DFT results

C15H16AgN3O3S (space group No. 2) | r2SCAN+rVV10 | Ag–N nearest-neighbor distance 2.23 Å